formula & system & method & result \\
\hline
solid Co(C6H12N3S2)3 (C6H12N3S2 has SMILES CN(C)C(=S)N=C([S-])N(C)C) & molecular crystal, space group Pca21, 4 formula units per primitive cell & rev-vdW-DF2 & average length of the Co–S bonds 2.243 Å; intermolecular d$_{min}$(N···H) 2.30 Å; intermolecular d$_{min}$(C···H) 2.45 Å; intermolecular d$_{min}$(S···H) 2.72 Å \\
solid Co(C10H20N3S2)3 (C10H20N3S2 has SMILES CCN(CC)C(=S)N=C([S-])N(CC)CC) & molecular crystal, SG P21/c, 4 f.u./primitive cell & rev-vdW-DF2 & average length of the Co–S bonds 2.248 Å; intermolecular d$_{min}$(S···H) 2.63 Å; shortest intermolecular H···H distance 2.12 Å; intermolecular d$_{min}$(C···H) 2.77 Å \\